DFT-r2SCAN gives Li2B3O4N in Cmc21 a formation energy of -2.2 eV/atom.
DFT-r2SCAN predicts that MnFe5Ga2N8 in P-42m has a theoretical band gap of 0.0 eV.
DFT-r2SCAN gives SrCaTa2O6 in Pmc21 a volume of 13 Å³/atom.
DFT-r2SCAN predicts that Al2IrO5 in Cmcm has a density of 6.40 g/cm³, an energy above competing phases of 203 meV/atom and a cohesive energy of 5.78 eV/atom.
DFT-r2SCAN predicts that a CoRu(20-23) slab in P63/mmc has a surface energy of 2.5 J/m2.
DFT-r2SCAN gives Li6O2(O2) in C2/m a volume of 8 Å³/atom.
DFT-r2SCAN gives FrWCl7 in P-1 (no spin) a formation energy of -1.3 eV/atom.
DFT-r2SCAN predicts that RbSiNH4F14 in I-4 has a net magnetic moment of 0.0 μB/atom.